Computed values

PBEsol on r2SCAN+rVV10 geometries gives an anatase TiO₂ supercell of 16 formula units with 1 La and 1 Sb substituting for Ti (lowest in energy of the arrangements tried, cell shape and volume relaxed, space group P1, parent anatase cell axes with a ≤ b) (remark: not checked against measurements; functionals give different space groups) a mean Born dynamical charge of titanium in the a direction of 6.12 e, an average Born dynamical charge of Ti along b of 6.16 e, an average c-axis Born charge of titanium of 5.26 e, a mean Born dynamical charge of antimony in the a direction of 5.37 e, an average Born dynamical charge of Sb along b of 5.30 e and an average c-axis Born charge of antimony of 5.60 e.

rev-vdW-DF2 gives the reaction MoOCl4* + Al* → MoOCl3* + AlCl* on Mo(321) precovered with 5.4 Al per nm² (1.11 nm² cell) (remark: this method missed its lab check on clean surfaces' barriers; an adsorbed state may be short-lived; it may split as it lands; only an estimate, as no saddle converged) a barrier height from the separately adsorbed reactants of 0.45 eV.